First-principles data

Sn$_3$Pb$_3$TeSe$_5$ in Cm
functional: DFT-PBEsol
volume: 28.1 Å^3/atom

Zn$_2$Mg$_5$Sr in Immm
functional: SCAN+rVV10
DOS near E$_F$ (about ±0.4 eV): 0.449 states/eV per atom

Zr$_3$HfMg$_2$N$_6$ in C2/m
functional: DFT-r2SCAN
cell parameter a: 5.527 Å
b-axis lattice constant: 9.574 Å
unit-cell edge length c: 5.520 Å
density: 7.052 g/cc
mean nearest-neighbour distance: 2.240 Å
angle between the a and c axes of the conventional cell: 109.4 degrees

LaNiSb2 in P4/nmm
functional: BEEF-vdW
DOS near E$_F$ (about ±0.4 eV): 0.642 states/eV per atom

CrGe2F6 in P-1, neutral F vacancy (site 2 of 3), 36-atom cell
functional: DFT-HSE06
calculated width of the largest electronic gap close to E$_F$: 2.055 eV
calculated E$_{LUMO}$ − E$_{HOMO}$: 2.055 eV
total spin moment m$_s$ of the cell: 15 μ_B
highest spin magnetic moment among all atomic sites: 3.353 μ_B

Si$_2$Te$_2$I in P$\bar{1}$, atomically thin sheet, thickness of 2 layers
functional: rVV10
calculated E$_g$^dir: 1.538 eV

Ba2TbSbO6 in Fm-3m, #225, Tb-site In, 1 in 4
functional: PBEsol+SOC
remark: doubtful
total spin moment m$_s$ of the cell: 17.87 μ_B
highest spin magnetic moment among all atomic sites: 5.731 μ_B
largest single-atom μ$_{orb}$ (magnitude): 1.166 μ_B

Ti6Pb2O in P-3m1, (10-10) surface, 15.4 Å film
functional: DFT-r2SCAN
mean nearest-neighbour distance: 2.288 Å
film thickness (nucleus to nucleus): 14.09 Å
minimum interatomic distance: 2.011 Å